We ran rev-vdW-DF2//r2SCAN+rVV10 on the reaction RuCp2 → C10H9Ru* + H* (by C-H scission; RuCp2 = bis(cyclopentadienyl)ruthenium) at a full inhibitor layer of ethanol (bound by EtOH → C2H5O* + ½ H2; 4.7 per nm²) on bare Cu(111) (1.48 nm² cell) (remark: not checked against measurements; an unconfirmed saddle; the inhibitors move aside, over an unknown barrier) and found that its ETS − E(separated reactants) is 1.37 eV, its ΔE‡ (from the adsorbed state) is 1.83 eV and its shift of the transition-state energy by the inhibitor, inhibited less uninhibited surface, each at its best site is 0.91 eV.
We ran harmonic transition-state theory on RPBE//rev-vdW-DF2 on the decomposition of adsorbed SiBr2Cl2 to adsorbed SiBrCl2 and adsorbed Br on the silicon-terminated (10-11) face of hexagonal MoSi2 (remark: the surface itself rearranges; the reactant is unbound in this method, so this means little) and found that its log10 of the forward rate constant in s⁻¹ at 200 °C is 2.8, its log10 of the forward rate constant in s⁻¹ at 300 °C is 4.5 and its log10 of the forward rate constant in s⁻¹ at 400 °C is 5.8.
When the reaction O-Sn(NMe2)3* + NH2 → O-Sn(NMe2)2(NMeCH2)* + NH3 (hydrogen abstraction by a radical; following O-H* + Sn(NMe2)4 → O-Sn(NMe2)3* + HNMe2; the grafted Sn is bonded to one O of the surface) on α-cristobalite SiO2(101) with 4.9 Q3 silanols (single Si-OH) per nm² (1.63 nm² cell) is calculated with RPBE//r2SCAN+rVV10 (remark: not checked against measurements), the reactant adsorption energy (negative if bound) is -0.09 eV, the energy of reaction between isolated reactants and isolated products is -0.89 eV, the energy of reaction from isolated reactants to adsorbed products, before any product desorbs is -0.82 eV and the desorption energy of the volatile product is -0.07 eV.
When BuPO3H2 adsorbed on TiN(111), with a full layer of O in the places of the next N, and H on one O in three (coverage 0.62 per nm², intact) is calculated with r2SCAN+rVV10 (remark: an idealized termination), the shortest H···O hydrogen-bond distance (surface O-H donor) is 1.44 Å, the largest change in O-H bond length on adsorption is 0.046 Å and the largest change in P-O bond length on adsorption is -0.027 Å.
We ran HSE06 on a Ru interstitial defect (Ru_i) in hexagonal lanthanum oxide (P-3m1) (remark: a lower state may be missing; this method missed its lab check on levels) and found that its 0–0 transition energy for hole capture starting from charge state +1 is 3.39 eV, its Franck–Condon shift for hole capture at charge +1 is 1.50 eV, its mean energy of the phonons coupled to hole capture by a centre of charge +1 is 45 meV, its lower bound on the Huang–Rhys factor S for hole capture in charge state +1 is 33.1, its classical activation barrier to radiationless hole capture at a centre of charge +1 is 0.59 eV and its Eem (radiative h⁺ capture, initial charge +1) is 1.89 eV.
When wurtzite ZnO with Li on 4.17% of the cation sites and Sc on 4.17% of the cation sites (stress-free, one quasi-random Zn44Li2Sc2O48 cell) is calculated with LDA (remark: not checked against measurements), the unit-cell edge length a is 3.195 Å and the c is 5.139 Å.
We ran HSE06-D3(BJ)//r2SCAN+rVV10 with a ωB97M-V cluster correction on the reaction BH3(g) → BH2* + H* (dissociative adsorption) at the two atoms of one dimer (bare Ge and bare Ge) on otherwise H-terminated Ge(001)-(2×1) (2.56 nm² cell) (remark: not checked against measurements) and found that its reactant adsorption energy (negative if bound) is -1.39 eV.
We ran ωB97M-V/SMD//B3LYP-D4 on Si-O cleavage by H3PO4(aq) in SiH(SiH3)2-OH (cluster model of Si) (3 further explicit waters, etchant at 1 mol/L, direct path with no adduct) (remark: this method missed its lab check) and found that its overall free-energy barrier ΔG‡ (25 °C, largest climb from the reactants or any earlier minimum) is 58.1 kJ/mol, its log10(k_Eyring/s⁻¹) per bond at 25 °C with 1 mol/L etchant is 2.6 and its Eyring log(k2/M⁻¹ s⁻¹) per bond at 25 °C and infinite dilution is 2.6.
We ran PBEsol on rescaled r2SCAN geometries on a free-standing (110) slab, 0.7 nm thick, of titanium aluminide (TiAl) (P4/mmm) (indices of the four-atom cell, 5 atomic layers, both faces Al-terminated, 300 K, current along [001]) (remark: not checked against measurements; functionals differ widely on its moments) and found that its ballistic conductance per unit width is 5.46 G₀/nm, its Sharvin conductance per unit area is 0.606 ×10¹⁵ S/m², its (G_bal/A)/(G_bal/A)_bulk is 0.817 and its σ/σ_bulk in the constant relaxation time approximation with τ = τ_bulk is 0.580.
When tetragonal (P42/nmc) ZrO2 with Al on 12.5% of the cation sites and compensating vacancies on 3.12% of the O sites, with the dopants filling adjacent cation planes in turn, normal to the polar phase's a axis (stress-free, Zr28Al4O62 cell) is calculated with LDA (remark: the same calculation in r2SCAN+rVV10 missed its lab check), the εr^S (static, mean) is 33.2, the minimum principal value of the static relative permittivity tensor at fixed strain is 20.1, the intermediate principal value of the clamped static dielectric tensor is 39.3 and the largest principal low-frequency dielectric constant, clamped (fixed strain) is 40.2.
We ran r2SCAN+rVV10 on polar orthorhombic ZrO2 (space group 29) with cation-site In at 6.25% and compensating O vacancies on 1.56% of the O sublattice ((001) film at -2% biaxial strain, one quasi-random Zr30In2O63 cell, single domain, axis 1 the long one and 3 along the polarization as counted from fluorite) (remark: not checked against measurements; functionals disagree widely) and found that its piezoelectric stress constant e33 is -0.72 C/m².
We ran r2SCAN-D4/SMD//B3LYP-D4 on the aqueous cleavage of the Si-O bond of Si(CH3)3-OSi(CH3)2(OSi(CH3)3) by OH⁻ (3 further explicit waters, etchant at 1 mol/L, associative path) (remark: this method missed its lab check) and found that its reactant-complex free energy at 25 °C, referenced to the free reactants is 29.4 kJ/mol, its Gibbs free energy change at 25 °C from the separated reactants to transition state 1 (Si-O bond-forming step) is 81.4 kJ/mol, its ΔG of the adduct intermediate with respect to the separate reactants at 25 °C is 72.9 kJ/mol, its relative free energy of TS2 at 25 °C (Si-O cleavage, separated reactants taken as zero) is 88.5 kJ/mol and its ΔGPC relative to isolated reactants (T = 25 °C) is 13.7 kJ/mol.